With B2GP-PLYP-D3(BJ)//ωB97X-D3(BJ), we obtain for LuOF → LuO + F (gas phase) (remark: not checked against measurements) a dissociation energy at 0 K of 5.63 eV.
Calculations on SbHCl<sub>2</sub> → SbCl<sub>2</sub> + H (gas phase) with ωB97M-V//ωB97X-D3(BJ) (remark: not checked against measurements) yield a dissociation energy at 0 K of 2.57 eV.
Calculations on the gas-phase dissociation n-C5H12 → nPr + C2H5 (parent molecule: pentane) with ωB97M-V//ωB97X-D3(BJ) (remark: not checked against measurements) yield a dissociation energy at 0 K of 3.71 eV.
With CCSD(T)//ωB97X-D3(BJ), we obtain for the gas-phase dissociation MoO2EtCl → MoO2Et + Cl (remark: not checked against measurements; some of this molecule's thresholds have a large triples correction) a dissociation energy at 0 K of 4.32 eV.
With B2GP-PLYP-D3(BJ)//ωB97X-D3(BJ), we obtain for the gas-phase dissociation InMe2(NMe2) → InMe2 + NMe2 (remark: not checked against measurements) a dissociation energy at 0 K of 2.72 eV.
Calculations on AlH<sub>3</sub>(CO) → AlH<sub>2</sub>(CO) + H (gas phase) with CCSD(T)//ωB97X-D3(BJ) (remark: not checked against measurements) yield a dissociation energy at 0 K of 3.30 eV.
With r2SCAN-D4//ωB97X-D3(BJ), we obtain for CuCl(PF<sub>3</sub>) → Cu(PF<sub>3</sub>) + Cl (gas phase) (remark: not checked against measurements) a dissociation energy at 0 K of 5.06 eV.
Calculations on the gas-phase dissociation BMe2(OiPr) → BMe2 + OiPr with CCSD(T)//ωB97X-D3(BJ) (remark: not checked against measurements) yield a dissociation energy at 0 K of 5.98 eV.
With PBE0-D3(BJ)//ωB97X-D3(BJ), we obtain for the gas-phase dissociation SiCl2(py) → SiCl2 + pyridine (py: pyridine) (remark: not checked against measurements) a dissociation energy at 0 K of 1.10 eV.
Calculations on the gas-phase dissociation [MgBr2]2 → MgBr2 + MgBr2 with PBE0-D3(BJ)//ωB97X-D3(BJ) (remark: not checked against measurements) yield a dissociation energy at 0 K of 1.67 eV.
With CCSD(T)//ωB97X-D3(BJ), we obtain for the gas-phase dissociation MgMe(OH) → MgMe + OH (remark: not checked against measurements) a dissociation energy at 0 K of 4.84 eV.
With ωB97M-V//ωB97X-D3(BJ), we obtain for the gas-phase dissociation MoO(NMe2) → Mo(NMe2) + O (remark: not checked against measurements) a dissociation energy at 0 K of 6.55 eV.
With r2SCAN-D4//ωB97X-D3(BJ), we obtain for the gas-phase dissociation BMe2(NMe2) → BMe(NMe2) + CH3 (remark: not checked against measurements) a dissociation energy at 0 K of 3.97 eV.
Calculations on the gas-phase dissociation GaMe(iPr) → Ga(iPr) + CH3 with CCSD(T)//ωB97X-D3(BJ) (remark: not checked against measurements) yield a dissociation energy at 0 K of 1.42 eV.
Calculations on the gas-phase dissociation InCpCl2 → InCpCl + Cl with PBE0-D3(BJ)//ωB97X-D3(BJ) (remark: not checked against measurements) yield a dissociation energy at 0 K of 3.59 eV.
With r2SCAN-D4//ωB97X-D3(BJ), we obtain for the gas-phase dissociation Si(OH)2(OMe) → Si(OH)2 + OCH3 (remark: not checked against measurements) a dissociation energy at 0 K of 2.93 eV.
Calculations on the gas-phase dissociation ZrEtCl2 → ZrEtCl + Cl with PBE0-D3(BJ)//ωB97X-D3(BJ) (remark: not checked against measurements; a ground state's spin is unsure) yield a dissociation energy at 0 K of 5.31 eV.
Calculations on the gas-phase dissociation Ru(CO)3(NMe3) → Ru(CO)2(NMe3) + CO with ωB97M-V//ωB97X-D3(BJ) (remark: not checked against measurements) yield a dissociation energy at 0 K of 1.54 eV.
Calculations on HfH<sub>3</sub>(SH) → HfH<sub>2</sub>(SH) + H (gas phase) with CCSD(T)//ωB97X-D3(BJ) (remark: not checked against measurements) yield a dissociation energy at 0 K of 3.35 eV.
With CCSD(T)//ωB97X-D3(BJ), we obtain for the gas-phase dissociation InMeF → InMe + F (remark: not checked against measurements) a dissociation energy at 0 K of 3.61 eV.
With PBE0-D3(BJ)//ωB97X-D3(BJ), we obtain for HfF<sub>4</sub>(C<sub>2</sub>H<sub>4</sub>) → HfF<sub>3</sub>(C<sub>2</sub>H<sub>4</sub>) + F (gas phase) (remark: not checked against measurements) a dissociation energy at 0 K of 5.81 eV.
With CCSD(T)//ωB97X-D3(BJ), we obtain for the gas-phase dissociation InH2(NEt2) → InH2 + NEt2 (remark: not checked against measurements) a dissociation energy at 0 K of 2.79 eV.
Calculations on the gas-phase dissociation GaHMe2 → GaHMe + CH3 with CCSD(T)//ωB97X-D3(BJ) (remark: not checked against measurements) yield a dissociation energy at 0 K of 3.26 eV.
Calculations on the gas-phase dissociation MoClBr → MoBr + Cl with CCSD(T)//ωB97X-D3(BJ) (remark: not checked against measurements) yield a dissociation energy at 0 K of 3.88 eV.
Calculations on the gas-phase dissociation MoO2Cl2(NHMe2) → MoO2Cl(NHMe2) + Cl with r2SCAN-D4//ωB97X-D3(BJ) (remark: not checked against measurements) yield a dissociation energy at 0 K of 3.60 eV.
With CCSD(T)//ωB97X-D3(BJ), we obtain for the Y(OH) + OH dissociation channel of the isolated Y(OH)<sub>2</sub> molecule (remark: not checked against measurements) a dissociation energy at 0 K of 4.86 eV.
Calculations on the InF(OH) + OH dissociation channel of the isolated InF(OH)<sub>2</sub> molecule with r2SCAN-D4//ωB97X-D3(BJ) (remark: not checked against measurements) yield a dissociation energy at 0 K of 3.30 eV.
With r2SCAN-D4//ωB97X-D3(BJ), we obtain for the gas-phase dissociation RhCp(chd) → RhCp + chd (chd: 1,3-cyclohexadiene) (remark: not checked against measurements) a dissociation energy at 0 K of 3.59 eV.
Calculations on the gas-phase dissociation TiCpBr → TiBr + Cp with r2SCAN-D4//ωB97X-D3(BJ) (remark: not checked against measurements) yield a dissociation energy at 0 K of 4.46 eV.
With ωB97M-V//ωB97X-D3(BJ), we obtain for the gas-phase dissociation AlH2(NEt2) → AlH(NEt2) + H (remark: not checked against measurements) a dissociation energy at 0 K of 3.73 eV.
With CCSD(T)//ωB97X-D3(BJ), we obtain for the gas-phase dissociation tmeda → (CH3)2NCH2CH2 + NMe2 (parent molecule: tetramethylethylenediamine) (remark: not checked against measurements) a dissociation energy at 0 K of 3.31 eV.
Calculations on SiFClBr → SiClBr + F (gas phase) with B2GP-PLYP-D3(BJ)//ωB97X-D3(BJ) (remark: not checked against measurements) yield a dissociation energy at 0 K of 4.65 eV.